DFT results

an unsupported (100) nanosheet comprising 6 cationic layers of antipolar Pbca-ZrO2 (indexed in a 10.1 × 5.3 × 5.1 Å basis, double-sided replacement of oxygen with NH, 2 per side per 27 Å² cell) was studied in HSE06 on r2SCAN+rVV10 geometries (remark: this method missed its lab check; sensitive to the arrangement of H; the k-mesh can miss a band edge), where its ionisation energy (from the bulk band edge, mean of both faces) equals 6.99 eV.
Within HSE06 on r2SCAN+rVV10 geometries, an m-Hf0.5Zr0.5O2 (001) slab in vacuum (P21/c, 3 cation layers) (Hf planes alternating with Zr planes, no capping or adsorbates) (remark: this method missed its lab check; it may have no barrier to the lower form; only metastable; the k-mesh can miss a band edge) is found to have an ionisation energy (from the bulk band edge, face with the higher vacuum level) of 8.47 eV and an ionisation energy (from the bulk band edge, face with the lower vacuum level) of 8.18 eV.
an m-HfO2 (-111) slab in vacuum (P21/c, 8 cation layers) (2 F in place of one O, substitution density 4 per 44 Å² on each surface) was studied in r2SCAN+rVV10 (remark: not checked against measurements; the k-mesh can miss a band edge), where its ionisation energy (mean of both faces) equals 9.98 eV, its electron affinity (mean of both faces) equals 5.38 eV and its calculated band gap (counting any surface states) equals 4.61 eV.